Computed values

ScTiN<sub>2</sub> (space group R-3m) by DFT-PBEsol (remark: without LO-TO splitting) -> highest zone-center phonon frequency 632 cm-1
BaPdF<sub>6</sub> (space group Fm-3m) by SevenNet-0 (machine-learned potential) (remark: without LO-TO splitting) -> highest zone-center phonon frequency 583 cm-1
Na2HgBi (space group Cmcm) by DFT-PBEsol (remark: without LO-TO splitting) -> highest zone-center phonon frequency 177 cm-1
MgRhZn (space group Amm2), ε<sub>biax</sub> = +3% in the (100) plane by DFT-r2SCAN (remark: without LO-TO splitting) -> highest zone-center phonon frequency 332 cm-1